Computed values

With SevenNet-l3i5 (machine-learned potential), we obtain for Co₃Fe₄Ni in #123 (remark: doubtful: it relaxed to a cell whose proportions differ from the given one's by over 8%) an isotropic shear modulus μ (Hill approximation) of 69.78 GPa, a Hill-averaged Young's modulus of 185.8 GPa, an elastic tensor component C11 of 220.2 GPa, an elastic tensor component C12 of 136.6 GPa, an elastic tensor component C13 of 182.8 GPa and an elastic tensor component C33 of 262.5 GPa.
With r²SCAN, we obtain for Ge₃N₈Si₃ in #5 an isotropic shear modulus μ (Hill approximation) of 136.1 GPa, a Hill-averaged Young's modulus of 343.9 GPa, an ω_max(Γ) of the simulation cell of 932.0 cm⁻¹, a mixing enthalpy with respect to I-43d Ge₃N₄ and I-43d Si₃N₄ of 1.610 meV/atom, a Voigt-Reuss-Hill Poisson ratio ν_VRH of 0.263 and an empirically estimated Vickers hardness of 20.55 GPa.
With MACE-MPA-0 (machine-learned potential), we obtain for CdInSb₂Sr in #156 an isotropic shear modulus μ (Hill approximation) of 10.87 GPa, a Hill-averaged Young's modulus of 29.27 GPa, an elastic tensor component C11 of 45.29 GPa, an elastic tensor component C12 of 32.35 GPa, an elastic tensor component C13 of 22.15 GPa and an elastic tensor component C33 of 43.41 GPa.
Calculations on Cs₃F₄Rb in #221 with PBEsol yield an isotropic shear modulus μ (Hill approximation) of 11.32 GPa, a Hill-averaged Young's modulus of 29.67 GPa, an ω_max(Γ) of the simulation cell of 146.6 cm⁻¹, a mixing enthalpy with respect to Fm-3m RbF and Fm-3m CsF of 9.577 meV/atom, a Voigt-Reuss-Hill Poisson ratio ν_VRH of 0.311 and a polycrystalline P-wave velocity of 3.004 km/s.
Calculations on CoCuGe₂ in #31 with PET-OMat-S (machine-learned potential) yield an isotropic shear modulus μ (Hill approximation) of 39.46 GPa and a Hill-averaged Young's modulus of 106.8 GPa.
Calculations on F₄KY in #166 with PBEsol yield an isotropic shear modulus μ (Hill approximation) of 29.18 GPa, a Hill-averaged Young's modulus of 74.02 GPa, an elastic tensor component C11 of 108.0 GPa, an elastic tensor component C12 of 47.20 GPa and an elastic tensor component C13 of 27.89 GPa.
Calculations on NaLiTaNbO6 in R3 with MACE-MPA-0+D3(BJ) (machine-learned potential) yield an isotropic shear modulus μ (Hill approximation) of 66.50 GPa, a Hill-averaged Young's modulus of 167.4 GPa, an elastic tensor component C11 of 210.0 GPa, an elastic tensor component C12 of 62.62 GPa, an elastic tensor component C13 of 71.90 GPa and an elastic tensor component C33 of 208.0 GPa.
With MACE-MPA-0 (machine-learned potential), we obtain for As₄Ga₄InP in #8 an isotropic shear modulus μ (Hill approximation) of 31.66 GPa and a Hill-averaged Young's modulus of 81.39 GPa.
With SevenNet-0 (machine-learned potential), we obtain for PdNi in Pmmn an isotropic shear modulus μ (Hill approximation) of 46.54 GPa, a Hill-averaged Young's modulus of 129.0 GPa, a Voigt-Reuss-Hill Poisson ratio ν_VRH of 0.386, a polycrystalline P-wave velocity of 4.926 km/s, a transverse elastic wave velocity in the polycrystal of 2.124 km/s and a θ_D from the mean sound velocity of 301.6 K.
Calculations on GaInSb₂ in #156 with LDA (remark: doubtful) yield an isotropic shear modulus μ (Hill approximation) of 25.15 GPa, a Hill-averaged Young's modulus of 64.54 GPa, an elastic tensor component C11 of 83.39 GPa, an elastic tensor component C12 of 34.45 GPa, an elastic tensor component C13 of 26.69 GPa and an elastic tensor component C33 of 104.3 GPa.
With MACE-MPA-0 (machine-learned potential), we obtain for GeSi₃ in #115 an isotropic shear modulus μ (Hill approximation) of 45.67 GPa, a Hill-averaged Young's modulus of 115.1 GPa, an enthalpy of mixing ΔH_mix with respect to pure Fd-3m silicon and Fd-3m germanium of 13.42 meV/atom, a Voigt-Reuss-Hill Poisson ratio ν_VRH of 0.260, a polycrystalline P-wave velocity of 6.750 km/s and a transverse elastic wave velocity in the polycrystal of 3.844 km/s.
Calculations on Ba2MnFeO6 in P4/mmm with PET-OMat-S (machine-learned potential) yield an isotropic shear modulus μ (Hill approximation) of 74.68 GPa, a Hill-averaged Young's modulus of 183.2 GPa, an elastic tensor component C11 of 187.4 GPa, an elastic tensor component C12 of 69.34 GPa, an elastic tensor component C13 of 74.87 GPa and an elastic tensor component C33 of 192.4 GPa.
Calculations on Mg₈S₆SeTe in #8 with SevenNet-l3i5+D3(BJ) (machine-learned potential) yield an isotropic shear modulus μ (Hill approximation) of 16.06 GPa, a Hill-averaged Young's modulus of 43.88 GPa, an ω_max(Γ) of the simulation cell of 389.7 cm⁻¹, a Voigt-Reuss-Hill Poisson ratio ν_VRH of 0.366, a polycrystalline P-wave velocity of 5.427 km/s and a transverse elastic wave velocity in the polycrystal of 2.493 km/s.
With PET-OMat-S (machine-learned potential), we obtain for Mn2V2O7 in C2/m an isotropic shear modulus μ (Hill approximation) of 29.45 GPa, a Hill-averaged Young's modulus of 80.20 GPa, a Voigt-Reuss-Hill Poisson ratio ν_VRH of 0.362, a polycrystalline P-wave velocity of 6.089 km/s, a transverse elastic wave velocity in the polycrystal of 2.834 km/s and a θ_D from the mean sound velocity of 400.7 K.
Calculations on Al₅AsGaP₅ in #8 with PET-MAD-S 1.6 (machine-learned potential) yield an isotropic shear modulus μ (Hill approximation) of 46.22 GPa and a Hill-averaged Young's modulus of 115.6 GPa.
With PBEsol, we obtain for BaCa₈Sr in #83 an isotropic shear modulus μ (Hill approximation) of 7.23 GPa, a Hill-averaged Young's modulus of 18.83 GPa, an ω_max(Γ) of the simulation cell of 153.0 cm⁻¹ and a mixing enthalpy with respect to I4/m SrCa₄ and I4/m BaCa₄ of 0.563 meV/atom.